DFT results

compound, symmetry, case, theory, remark, γ_surf [J m-2]
trigonal Bi3BaK2O9(11-20) surface, P-3m1, -, r2SCAN, -, 1.0
cubic Ag2Pd6P(111) surface, Fm-3m, -, r2SCAN, -, 1.4
monoclinic Ga2Mg2SrN4(20-1) surface, Cm, -, r2SCAN, may be polar, 1.5
Sc6Al2N, Fm-3m, (100) surface, r2SCAN, -, 1.4